Computed values

Task: estimate the r2SCAN result for the NaMoSbO₅(110) surface in P2₁/c (terminated by Na over O).
Answer: change in distance of the outermost Na atoms from the slab midplane on relaxation -0.32 Å

Task: estimate the r2SCAN result for the B2 HfRu(111) surface in Pm3̄m (terminated by half a layer of Ru over Hf).
Answer: change in distance of the outermost Ru atoms from the slab midplane on relaxation -0.37 Å

Task: estimate the r2SCAN result for the (10-1) surface of BaPO3F in P21/c (ending in OF over F).
Answer: change in distance of the outermost O atoms from the slab midplane on relaxation -0.07 Å and change in distance of the outermost F atoms from the slab midplane on relaxation 0.14 Å

Task: estimate the r2SCAN result for the Sc₃Ru₂Sn(101) surface in P4/mmm (terminated by Ru over Sc).
Answer: change in distance of the outermost Ru atoms from the slab midplane on relaxation -0.38 Å

Q: What does r2SCAN give for the (111) surface of Pr3InO in Pm-3m (ending in half a plane of O over Pr3In)?
A: The change in distance of the outermost O atoms from the slab midplane on relaxation is -0.38 Å.

Q: What does r2SCAN give for the BaSn(110) surface in Cmcm (terminated by Ba over Sn)?
A: The change in distance of the outermost Ba atoms from the slab midplane on relaxation is -0.21 Å.

Task: estimate the r2SCAN+rVV10 result for the orthorhombic silicon(IV) selenide(110) surface (terminated by Se over Se and 2 Si).
Answer: change in distance of the outermost Se atoms from the slab midplane on relaxation 0.03 Å

Q: What does r2SCAN+rVV10 give for the Ta₃Te₂(001) surface in I4/mmm (terminated by Te over Ta)?
A: The change in distance of the outermost Te atoms from the slab midplane on relaxation is 0.01 Å.